Simulation summary

Q: What does r2SCAN with HSE06 band edges give for Si on O's site in YAG (Y3Al5O12) (Ia-3d) (remark: an unsure finite-size correction)?
A: The zero phonon line (hole capture at charge +2) is 3.75 eV, the relaxation energy (hole capture at charge +2) is 1.74 eV and the emission width at 300 K (hole capture at charge +2) is 0.84 eV.

Task: estimate the harmonic transition-state theory on rev-vdW-DF2 result for AlHI₂(ads) → AlHI(ads) + I(ads) on RhAl(110) with mixed Al/Rh termination (remark: this method missed its lab check on barriers).
Answer: log10 of the reaction probability per collision from the gas (300 °C) 0.0

Q: What does PBE0-D3(BJ)//ωB97X-D3(BJ) give for the gas-phase reaction MoCl5 + Si(NH2)(OSiH3)3 → Mo(NHSi(OSiH3)3)Cl4 + HCl (second reactant: a molecular model of an amino group on oxide; surface modeled: silicon oxynitride) (remark: not checked against measurements)?
A: The activation enthalpy at 298 K (from separated reactants, doublet path) is -2.1 kJ/mol.

Task: estimate the r2SCAN result for a Zn atom (bonded to 4 O; 3.12 Å from the defect) at an O vacancy (charge 0; the missing O was bonded to 2 In and 2 Zn; nearest metals In at 1.6 Å, In at 1.9 Å, Zn at 2.4 Å, Zn at 3.1 Å and Ga at 3.6 Å) in low-density non-crystalline InGaZnO₄ (mass density 5.53 g/cm³) (remark: such values missed their lab check; a learned potential made the glass; the sign means little, as η is near 1).
Answer: quadrupole coupling C_Q of ⁶⁷Zn -25.4 MHz and field-gradient asymmetry η 0.94

Task: estimate the HSE06 on r2SCAN+rVV10 geometries result for polar orthorhombic (Pca21) Hf0.5Zr0.5O2 with Ga on 6.25% of the cation sites and compensating vacancies on 1.56% of the O sites (clamped to the polar phase's (111) plane at -1% biaxial strain, in its own lowest orientation, one quasi-random Hf15Zr15Ga2O63 cell) (remark: not checked against measurements).
Answer: energy relative to the polar Pca21 film 0.0 meV per formula unit

Task: estimate the HSE06 ΔSCF on r2SCAN+rVV10 geometries result for an F atom (bonded to Si of the surface; F-surface Si 1.58 Å; one of 2 alike) of reacted NF3 (split into N (on Si) and 3 × F (on Si)) on chlorine-passivated Si(100)-2×1 surface with a single Cl on every dimer atom (adsorbed at an areal density of 0.85/nm²) (remark: not checked against measurements; other products may be lower).
Answer: core-level F 1s binding-energy shift (relative to F bonded to N in gaseous NF3) -3.10 eV

Q: What does PBE0-D3(BJ) on r2SCAN+rVV10 geometries give for the reaction Si-Si + HF → Si-F + H-Si of one molecule with one Si-Si bond in amorphous SiOₓ with x = 1.75 (modelled as Si40O70) (at one 2.32 Å bond picked as typical, with the attacked Si bonded to 3 O and 1 Si, and the leaving Si to 2 O and 2 Si at angles of 106°, 106° and 117° to the bond) (remark: the same calculation in r2SCAN+rVV10 missed its lab check on reaction energies; the glass is a bond-switching model)?
A: The reaction energy (from the free gas and the empty glass, negative if favourable) is -0.46 eV.

Task: estimate the PBEsol + Landauer transport result for Mn impurity at the hcp Ru (101̄1)[12̄10] symmetric tilt GB (occupying Ru lattice sites, 7.6 solutes per nm²) (remark: the same calculation in r2SCAN missed its lab check on pure metals' clean boundaries; the functionals differ widely on the added resistance; what a magnetic solute adds depends strongly on the functional; the functionals differ on the solute's moment; may not be converged).
Answer: specific resistance of one spin channel alone (spin up) 0.565 fΩ m² and specific resistance of one spin channel alone (spin down) 0.869 fΩ m²